DFT results

According to r2SCAN+rVV10, TlZrS2Cl (No. 11) has an average atomic basin volume of thallium from Bader analysis of 29.1 Å^3, an average atomic basin volume of zirconium from Bader analysis of 12.3 Å^3, an average atomic basin volume of sulfur from Bader analysis of 27.8 Å^3 and an average atomic basin volume of chlorine from Bader analysis of 31.0 Å^3. According to r2SCAN meta-GGA, Pd5Cu7 (C2/m) has an average atomic basin volume of palladium from Bader analysis of 15.4 Å^3 and an average atomic basin volume of copper from Bader analysis of 11.4 Å^3. At the r2SCAN meta-GGA level, LaFe3Si2 (P63/mmc) shows an average atomic basin volume of lanthanum from Bader analysis of 22.8 Å^3, an average atomic basin volume of iron from Bader analysis of 13.1 Å^3 and an average atomic basin volume of silicon from Bader analysis of 18.0 Å^3. According to r2SCAN+U, SrCa3Cu2O6 (No. 8) has an average atomic basin volume of strontium from Bader analysis of 15.4 Å^3, an average atomic basin volume of calcium from Bader analysis of 11.7 Å^3, an average atomic basin volume of copper from Bader analysis of 11.4 Å^3 and an average atomic basin volume of oxygen from Bader analysis of 13.7 Å^3. According to r2SCAN+rVV10, bismuth sulfide chloride (BiSCl) (No. 62) has an average atomic basin volume of bismuth from Bader analysis of 22.1 Å^3, an average atomic basin volume of sulfur from Bader analysis of 28.0 Å^3 and an average atomic basin volume of chlorine from Bader analysis of 30.0 Å^3. According to r2SCAN meta-GGA, MnIrZn4 (Cmcm) has an average atomic basin volume of manganese from Bader analysis of 12.0 Å^3, an average atomic basin volume of iridium from Bader analysis of 20.4 Å^3 and an average atomic basin volume of zinc from Bader analysis of 12.5 Å^3. According to r2SCAN meta-GGA, Mn7Pd9 (No. 139) has an average atomic basin volume of manganese from Bader analysis of 11.4 Å^3 and an average atomic basin volume of palladium from Bader analysis of 17.4 Å^3. According to r2SCAN meta-GGA, NiIr5Ga4 (No. 123) has an average atomic basin volume of nickel from Bader analysis of 9.5 Å^3, an average atomic basin volume of iridium from Bader analysis of 17.6 Å^3 and an average atomic basin volume of gallium from Bader analysis of 9.6 Å^3. According to r2SCAN meta-GGA, Mg3Ga (No. 221) has an average atomic basin volume of magnesium from Bader analysis of 9.8 Å^3 and an average atomic basin volume of gallium from Bader analysis of 50.9 Å^3. According to r2SCAN meta-GGA, Rb2Mo2O7 (Ama2) has an average atomic basin volume of rubidium from Bader analysis of 26.3 Å^3, an average atomic basin volume of molybdenum from Bader analysis of 10.5 Å^3 and an average atomic basin volume of oxygen from Bader analysis of 17.5 Å^3. According to r2SCAN meta-GGA, ZrCoGa (No. 189) has an average atomic basin volume of zirconium from Bader analysis of 13.9 Å^3, an average atomic basin volume of cobalt from Bader analysis of 16.3 Å^3 and an average atomic basin volume of gallium from Bader analysis of 16.3 Å^3. At the r2SCAN+rVV10 level, C20H16N14Ni (No. 2) shows an average atomic basin volume of nickel from Bader analysis of 8.8 Å^3, an average atomic basin volume of carbon from Bader analysis of 10.0 Å^3, an average atomic basin volume of nitrogen from Bader analysis of 15.4 Å^3 and an average atomic basin volume of hydrogen from Bader analysis of 5.7 Å^3. According to r2SCAN meta-GGA, Y5In3S (No. 193) has an average atomic basin volume of yttrium from Bader analysis of 18.2 Å^3, an average atomic basin volume of indium from Bader analysis of 41.6 Å^3 and an average atomic basin volume of sulfur from Bader analysis of 25.4 Å^3. At the r2SCAN meta-GGA level, Sr2MgIr2 (No. 15) shows an average atomic basin volume of strontium from Bader analysis of 19.7 Å^3, an average atomic basin volume of magnesium from Bader analysis of 8.8 Å^3 and an average atomic basin volume of iridium from Bader analysis of 36.6 Å^3. At the r2SCAN meta-GGA level, SrCoSn3 (I4mm) shows an average atomic basin volume of strontium from Bader analysis of 19.7 Å^3, an average atomic basin volume of cobalt from Bader analysis of 17.4 Å^3 and an average atomic basin volume of tin from Bader analysis of 28.0 Å^3. At the r2SCAN meta-GGA level, Sc7HfZr4 (No. 10) shows an average atomic basin volume of scandium from Bader analysis of 17.0 Å^3, an average atomic basin volume of hafnium from Bader analysis of 30.9 Å^3 and an average atomic basin volume of zirconium from Bader analysis of 32.9 Å^3. At the r2SCAN meta-GGA level, Y7Co2S2 (No. 44) shows an average atomic basin volume of yttrium from Bader analysis of 20.1 Å^3, an average atomic basin volume of cobalt from Bader analysis of 33.0 Å^3 and an average atomic basin volume of sulfur from Bader analysis of 28.3 Å^3. At the r2SCAN+rVV10 level, Rb2MgNp2S6 (No. 12) shows an average atomic basin volume of rubidium from Bader analysis of 28.3 Å^3, an average atomic basin volume of magnesium from Bader analysis of 6.1 Å^3, an average atomic basin volume of neptunium from Bader analysis of 19.0 Å^3 and an average atomic basin volume of sulfur from Bader analysis of 33.2 Å^3. According to r2SCAN meta-GGA, Sc2CHF (No. 156) has an average atomic basin volume of scandium from Bader analysis of 9.5 Å^3, an average atomic basin volume of carbon from Bader analysis of 17.1 Å^3, an average atomic basin volume of hydrogen from Bader analysis of 8.6 Å^3 and an average atomic basin volume of fluorine from Bader analysis of 12.7 Å^3. At the r2SCAN meta-GGA level, SrAu2Al (No. 62) shows an average atomic basin volume of strontium from Bader analysis of 18.5 Å^3, an average atomic basin volume of gold from Bader analysis of 30.1 Å^3 and an average atomic basin volume of aluminum from Bader analysis of 10.4 Å^3. According to r2SCAN+rVV10, C2H8Cl2CuN4 (No. 15) has an average atomic basin volume of copper from Bader analysis of 11.3 Å^3, an average atomic basin volume of carbon from Bader analysis of 9.3 Å^3, an average atomic basin volume of nitrogen from Bader analysis of 12.7 Å^3, an average atomic basin volume of hydrogen from Bader analysis of 5.5 Å^3 and an average atomic basin volume of chlorine from Bader analysis of 30.4 Å^3. According to r2SCAN meta-GGA, Li3Ce2USe6 (C2/m) has an average atomic basin volume of lithium from Bader analysis of 4.3 Å^3, an average atomic basin volume of cerium from Bader analysis of 21.1 Å^3, an average atomic basin volume of uranium from Bader analysis of 22.2 Å^3 and an average atomic basin volume of selenium from Bader analysis of 37.6 Å^3. At the r2SCAN meta-GGA level, Ba2Pt3ZnSi4 (No. 115) shows an average atomic basin volume of barium from Bader analysis of 22.8 Å^3, an average atomic basin volume of platinum from Bader analysis of 24.7 Å^3, an average atomic basin volume of zinc from Bader analysis of 15.1 Å^3 and an average atomic basin volume of silicon from Bader analysis of 15.7 Å^3. According to r2SCAN meta-GGA, SrIrAl4 (No. 51) has an average atomic basin volume of strontium from Bader analysis of 19.2 Å^3, an average atomic basin volume of iridium from Bader analysis of 41.9 Å^3 and an average atomic basin volume of aluminum from Bader analysis of 14.6 Å^3. At the r2SCAN meta-GGA level, FeRh3 (No. 139) shows an average atomic basin volume of iron from Bader analysis of 9.9 Å^3 and an average atomic basin volume of rhodium from Bader analysis of 14.7 Å^3. At the r2SCAN meta-GGA level, Ca3Pa2MgP6 (No. 12) shows an average atomic basin volume of calcium from Bader analysis of 13.8 Å^3, an average atomic basin volume of protactinium from Bader analysis of 20.0 Å^3, an average atomic basin volume of magnesium from Bader analysis of 6.6 Å^3 and an average atomic basin volume of phosphorus from Bader analysis of 32.2 Å^3. At the r2SCAN+rVV10 level, Na2GeSe3 (No. 14) shows an average atomic basin volume of sodium from Bader analysis of 10.3 Å^3, an average atomic basin volume of germanium from Bader analysis of 15.4 Å^3 and an average atomic basin volume of selenium from Bader analysis of 39.8 Å^3. According to r2SCAN meta-GGA, Zr2Ni3 (No. 43) has an average atomic basin volume of zirconium from Bader analysis of 14.2 Å^3 and an average atomic basin volume of nickel from Bader analysis of 15.6 Å^3. According to r2SCAN meta-GGA, Mn8Ga4CN3 (No. 164) has an average atomic basin volume of manganese from Bader analysis of 10.2 Å^3, an average atomic basin volume of gallium from Bader analysis of 16.8 Å^3, an average atomic basin volume of carbon from Bader analysis of 9.8 Å^3 and an average atomic basin volume of nitrogen from Bader analysis of 10.0 Å^3. At the r2SCAN meta-GGA level, LaNiCuAl5 (No. 44) shows an average atomic basin volume of lanthanum from Bader analysis of 22.5 Å^3, an average atomic basin volume of nickel from Bader analysis of 28.5 Å^3, an average atomic basin volume of copper from Bader analysis of 26.6 Å^3 and an average atomic basin volume of aluminum from Bader analysis of 12.1 Å^3. At the r2SCAN meta-GGA level, Sr2IrAuAl4 (Amm2) shows an average atomic basin volume of strontium from Bader analysis of 20.4 Å^3, an average atomic basin volume of iridium from Bader analysis of 41.5 Å^3, an average atomic basin volume of gold from Bader analysis of 37.7 Å^3 and an average atomic basin volume of aluminum from Bader analysis of 15.3 Å^3. According to r2SCAN meta-GGA, Fe2MnGa (No. 139) has an average atomic basin volume of iron from Bader analysis of 12.8 Å^3, an average atomic basin volume of manganese from Bader analysis of 12.1 Å^3 and an average atomic basin volume of gallium from Bader analysis of 14.7 Å^3.